PBE0-D3(BJ)/SMD//B3LYP-D4 run on the aqueous cleavage of the Si-O bond of Si(NHSiH3)2(OH)-OSiH3 (a cluster model of silicon oxynitride) by acid hydrolysis with H3O⁺, 3 further explicit waters, etchant at 1 mol/L, an alternative to the lowest path found, associative path (remark: this method missed its lab check) finished: Gibbs energy barrier at 25 °C (largest rise from the reactants or any minimum reached first) = 76.4 kJ/mol
HSE06-D3(BJ)//r2SCAN+rVV10 run on Si(110):H, reaction GeH3(g) + H* → GeH4(g) (abstraction by a radical) at a surface Si atom, 1.25 nm² slab cell (remark: not checked against measurements) finished: adsorption energy before reaction (negative if bound) = -0.29 eV, reaction energy (from the separated reactants to the separated products) = -0.29 eV, reaction energy (from the separated reactants to the adsorbed products, before desorption) = -0.53 eV, desorption energy of the gaseous product = 0.25 eV
r2SCAN+rVV10 run on Mg-doped monoclinic HfO2 (P21/c) with Mg on 3.12% of cation sites and charge-compensating vacancies on 1.56% of O sites, relaxed lattice parameters and positions (zero stress), one Hf31MgO63 SQS, no configurational averaging finished: mean Bader charge of Mg = 1.77 e, mean Bader charge of Hf = 2.72 e, mean Bader charge of O = -1.37 e
harmonic transition-state theory on optB88-vdW//rev-vdW-DF2 run on the reaction CH3N(CH)NH2* → CH3NCH* + NH2* on Ru(0001) (remark: the same calculation in rev-vdW-DF2 missed its lab check on barriers) finished: log10 of the forward rate constant in s⁻¹ (200 °C) = 12.0, log10 of the forward rate constant in s⁻¹ (300 °C) = 12.2, log10 of the forward rate constant in s⁻¹ (400 °C) = 12.4, log10 of the backward rate constant in s⁻¹ (300 °C, per site at unit coverages) = -3.7
r2SCAN run on In DB (neighbors: 2 P, 1 O) near the HfO2/InP(001) interface (In-terminated InP), 0.9 Å into the InP from interface 2, the lower cation-terminated (001) face of InP against HfO2, total charge +1, reaction: In-H + H in a bond of the channel → bare In + H2 (remark: one path at one site in one model; the bonds that change differ from those named; the products have a lower arrangement; not checked against measurements) finished: reverse barrier = 1.16 eV
LAK on r2SCAN geometries run on amorphous InGaZnO4 generated with a cooling rate of 270 K/ps, O atom (bonded to 1 In, 2 Ga and 1 Zn at 1.87 to 2.22 Å), pristine structure from quench run 5 (remark: such values missed their lab check; a learned potential made the glass) finished: quadrupole coupling C_Q of ¹⁷O = 3.80 MHz
transition-state theory on rev-vdW-DF2//r2SCAN+rVV10 run on amorphous Ta2O5 with 4.7 OH/nm², reaction C4H12NOSi* + H2O → C4H13NOSi + OH* at a full inhibitor layer of bis(dimethylamino)dimethylsilane (bound by SiMe2(NMe2)2 + H* → SiC4H12N* + C2H7N; 3.1 per nm²), supercell area 1.27 nm², p_gas = 10 Pa (remark: r2SCAN+rVV10 missed its lab check on layers' densities and losses; a lower path may exist; one patch of a glass that a learned potential made; the products lie above the transition state; the slab has a lower form) finished: Arrhenius activation energy of the reaction from the adsorbed state (250 °C) = 0.62 eV, log10 of the rate constant of the reaction from the adsorbed state in s⁻¹ (250 °C) = 6.8, log10 of the reaction probability per collision (250 °C) = -6.3
r2SCAN run on near-interfacial V_O defect containing 2 added H atoms, a-SiO2 on a-InGaZnO4, 1.3 Å deep in a-InGaZnO4, measured from interface 1 (remark: one site in one model; a lower structure may be missing; not checked against measurements) finished: binding energy (positive if bound) relative to 2 free H atoms (charge +2 before and after) = 5.61 eV
HSE06 on r2SCAN geometries run on amorphous mixed oxide of indium, gallium and zinc in the atomic proportions 10:1:1, O atom (bonded to 3 In and 1 Ga at 1.99 to 2.16 Å), pristine structure from quench run 2 (remark: such values missed their lab check; a learned potential made the glass) finished: quadrupole coupling C_Q of ¹⁷O = -2.02 MHz
rev-vdW-DF2 run on a single Ir adatom on Mo(110), with half a layer of O in threefold hollows (2×1) (remark: the same calculation in r2SCAN+rVV10 missed its lab check on metal adatoms; the adatom is metastable, as it's lower once it enters or rearranges the surface) finished: adsorption energy from the free atom (negative if bound) = -6.107 eV
LDA on r2SCAN geometries run on zinc sulfide (ZnS) (space group F-43m, #216), slip by 1/6[11-2] on the (111) plane, glide set, p = 2×10²⁰ cm⁻³ (remark: not checked against measurements) finished: unstable stacking fault energy (relaxed only along the normal) = 858 mJ/m², fault energy after the whole slip (relaxed only along the normal) = 16.5 mJ/m²
optB88-vdW//rev-vdW-DF2 run on NH adsorbed on Ir(211) (remark: the same calculation in rev-vdW-DF2 missed its lab check) finished: formation energy (against NH3(g) and H2(g)) = -0.43 eV
HSE06-D3(BJ)//r2SCAN+rVV10 with a CCSD(T) cluster correction run on amorphous SiO2 with a surface OH density of 4.1 nm⁻², etch step (*O)SiF3 + CH3F(g) → *OCH3 + SiF4(g) (CH3F breaking the last Si-O back bond; once the site has reacted with 2 HF), initial d(Si-F) = 1.56, 1.57, 1.57 Å and d(Si-O) = 1.60 Å at the reacting Si, 1.60 Å bond broken, cell area 1.45 nm² (remark: not checked against measurements; a better way to the gas may need less; one patch of a glass that a learned potential made; one site of one small amorphous model; the surface is metastable, as it has a lower form) finished: desorption energy of the gaseous product = 0.31 eV
BEEF-vdW on rescaled rev-vdW-DF2 geometries run on one Sb atom filling a single Si vacancy in the top atomic layer of the Si-terminated (011) facet of PtSi, c > a > b cell setting (remark: the same calculation in rev-vdW-DF2 missed its lab check on pure metals) finished: substitution energy (Sb taken from gaseous SbH3 minus 3/2 H2, Si returned to solid Si) = -1.98 eV, segregation energy (from the like site 5.1 Å deep, negative if this site is favored) = -2.12 eV
ωB97M-V/SMD//B3LYP-D4 run on the aqueous cleavage of the Ti-O bond of Ti(OH)3-OTi(OH)3 (a cluster model of TiO2) by H2O2 (keeping its O-O bond), 3 further explicit waters, etchant at 1 mol/L, a path on which the metal first binds the new group (remark: this method missed its lab check; the metal has fewer neighbors than in many solids, so may react far more easily than its film; the metal may hold too few waters; ωB97M-V's barriers on metals are below measured ones; forms with a further bridge, which can be much lower, were left out) finished: Gibbs energy barrier at 25 °C (largest rise from the reactants or any minimum reached first) = 61.9 kJ/mol, log10 of the Eyring rate per bond in s⁻¹ (25 °C, 1 mol/L of etchant) = 2.0
HSE06 run on interstitial O near the interface of amorphous HfO2 on amorphous In3GaZn2O8, 5.9 Å into the amorphous HfO2 from interface 1, bonded to 2 Hf + 1 O at charge +2, bonded to 3 Hf at charge -2 (remark: one site in one model; this method missed its lab check) finished: isotropic O-17 hyperfine coupling of the atom with the most spin (charge state -1) = -67.4 MHz
r2SCAN with spin–orbit coupling + Boltzmann transport with a constant mean free path run on InHg (space group R-3m, #166), structure optimized with r2SCAN (remark: not checked against measurements) finished: transverse orbital magnetoresistance Δρ/ρ (averaged over three axes, with field times mean free path at 100 T nm) = 0.94 %, transverse orbital magnetoresistance Δρ/ρ (averaged over three axes, with field times mean free path at 1000 T nm) = 27 %, longitudinal orbital magnetoresistance Δρ/ρ (averaged over three axes, with field times mean free path at 100 T nm) = 0.54 %, longitudinal orbital magnetoresistance Δρ/ρ (averaged over three axes, with field times mean free path at 1000 T nm) = 20 %
r2SCAN run on amorphous mixed oxide of indium, gallium and zinc in the atomic proportions 5:1:6, O atom (neighbours Zn at 1.95 Å (which has 4 O), In at 2.10 Å (4 O), In at 2.14 Å (5 O); 2.85 Å from the defect) at an O vacancy (charge +1; the missing O was bonded to 3 In and 1 Zn; nearest metals Zn at 1.8 Å, In at 2.3 Å, In at 2.5 Å, In at 2.8 Å and In at 2.9 Å) (remark: not checked against measurements; a learned potential made the glass; it may ionize in a larger cell; this form is never the stable one in HSE06) finished: isotropic ¹⁷O hyperfine coupling = -62.1 MHz, principal ¹⁷O hyperfine value (smallest in size) = -50.9 MHz, principal ¹⁷O hyperfine value (middle in size) = -51.2 MHz, principal ¹⁷O hyperfine value (largest in size) = -84.4 MHz
B2GP-PLYP-D3(BJ)//ωB97X-D3(BJ) run on electron-attachment-induced NH3 loss from gas-phase GaH3(NH3) giving GaH3⁻ (remark: not checked against measurements) finished: thermochemical threshold energy at 0 K = 0.61 eV
PBEsol ΔSCF on r2SCAN+rVV10 geometries run on surface-hydroxylated m-HfO2(-111) (2.3 OH_t and 2.3 OH_br per nm²), surface Hf atom (bonded to 6 O, and to I of the adsorbate; 1.8 Å below the adsorbate-free surface's top heavy atom; one of 3 alike) beside reacted HfI4 (split into HfI3 (on Hf and O) and I (on Hf)), adsorbed at a surface density of 0.76 × 10¹⁴ per cm² (remark: its lab check passed, but had no case like this; its calibration, in a metal, may not carry over; other products may be lower; less sure for a transition metal in a compound) finished: core-level Hf 4f7/2 binding energy (from the vacuum level of the adsorbate-free surface, calibrated to one measured line) = 21.03 eV
HSE06 on r2SCAN geometries run on germanium (Ge) (space group Fd-3m, #227), Ga_Ge at the perfect screw dislocation, Burgers vector 1/2⟨110⟩, line along ⟨110⟩, core structure: glide set, reconstructed with a double period, one defect per 16.1 Å of line (remark: not checked against measurements; an electronic state is unsure) finished: most stable charge state (at the core, Fermi level 48% of the way up the gap) = -1 e, most stable charge state (in the bulk, Fermi level 48% of the way up the gap) = -1 e
transition-state theory on rev-vdW-DF2//r2SCAN+rVV10 run on clean TiSi2(001) with the C54 structure, reaction MoOCl4 → MoOCl2* + Cl* + Cl* (in which further bonds part too), supercell area 1.57 nm², p_gas = 10 Pa (remark: this method missed its lab check on sticking probabilities; a lower, reacted state exists; an upper limit; no saddle was found; other bonds change too; the slab has a lower form) finished: log10 of the reaction probability per collision (250 °C) = 0.0
PBE0-D3(BJ)//ωB97X-D3(BJ) run on gaseous WClBr2, name: dibromochlorotungsten (remark: the doublet is spin-contaminated, so the true gap may differ much) finished: electronic energy of the doublet relative to the quartet = 0.59 eV
rev-vdW-DF2 run on nickel (111) substrate carrying an adsorbed layer of atomic oxygen, simulation cell of 0.85 nm² in the surface plane (remark: not checked against measurements; a forced packing, past saturation) finished: mean formation energy per adsorbate (18.9 per nm², against O2(g)) = -1.01 eV
ωB97X-D3(BJ) run on gaseous SrF2⁻, doublet, anion of: strontium difluoride finished: zero-point energy = 0.057 eV
r2SCAN run on gallium nitride (GaN) (space group P6_3mc, #186), ordered substitutional alloy with In occupying 1/2 of the Ga sites, wurtzite-derived GaInN2 cell in P3m1, no net charge, (0001) planes fully occupied by indium, shear loading along [-12-10] on (10-10), relaxed so that only the applied shear stress remains finished: strain normal to the plane (at 1.4% shear strain) = 0.0 %, strain normal to the plane (at 3.5% shear strain) = 0.1 %, strain normal to the plane (at 7% shear strain) = 0.4 %, strain normal to the plane (at 10.5% shear strain) = 0.9 %, strain normal to the plane (at 14% shear strain) = 1.5 %, strain normal to the plane (at 17.5% shear strain) = 2.1 %
r2SCAN-D4/SMD//B3LYP-D4 run on reaction in water with HBr and Hf(OH)3(OHf(OH)3) as reactants and HfBr(OH)3 and Hf(OH)4 as products, in pure water, 1 M undissociated molecules, continuum solvation only (remark: checked against only a few measurements) finished: Gibbs energy of reaction at 25 °C = -34.7 kJ/mol
ωB97M-V//ωB97X-D3(BJ) run on gaseous Ta(O)Me⁻, anion of: methyloxotantalum finished: ground-state spin multiplicity = 2
r2SCAN run on amorphous In-Ga-Zn oxide (In:Ga:Zn = 3:1:1), O atom (bonded to 2 In and 1 Ga; 3.00 Å from the defect) at an O vacancy holding one H (charge -1; as H on metal; the missing O was bonded to 3 In; nearest metals In at 1.8 Å, In at 1.9 Å, In at 2.1 Å, Ga at 3.5 Å and In at 3.7 Å) (remark: such values missed their lab check; a learned potential made the glass; it may ionize in a larger cell; metals trap two of the electrons, and in HSE06 such forms are almost never as stable as charge +1) finished: quadrupole coupling C_Q of ¹⁷O = 5.30 MHz, field-gradient asymmetry η = 0.61
B2GP-PLYP-D3(BJ)//ωB97X-D3(BJ) run on electron-induced heterolytic cleavage GeCl(NH2)2 → Ge(NH2)2⁺ + Cl⁻ in the gas phase (remark: not checked against measurements) finished: thermochemical threshold energy at 0 K = 7.13 eV
harmonic transition-state theory on rev-vdW-DF2 run on elementary step Ru(cyclo[C(CHCH3)CHCHCHCH])* → Ru* + cyclo[C(CHCH3)CHCHCHCH]* over RuAl(100) with Al termination (remark: this method missed its lab check on barriers; DFT didn't follow the whole path; the saddle is mainly another motion than the bond's breaking) finished: log10 of the forward rate constant in s⁻¹ (200 °C) = 1.3, log10 of the forward rate constant in s⁻¹ (300 °C) = 3.4, log10 of the forward rate constant in s⁻¹ (400 °C) = 4.8, log10 of the backward rate constant in s⁻¹ (300 °C, per site at unit coverages) = 8.0
ωB97X-D3(BJ) run on gaseous GeCl3(OPh)⁺, doublet, cation of: trichloro(phenoxy)germane finished: shortest Ge-Cl distance (center to ligand) = 2.072 Å, longest Ge-Cl distance (center to ligand) = 2.088 Å, Ge-O distance = 1.850 Å, smallest Cl-Ge-Cl angle = 113 degrees, largest Cl-Ge-Cl angle = 115 degrees, smallest Cl-Ge-O angle = 102 degrees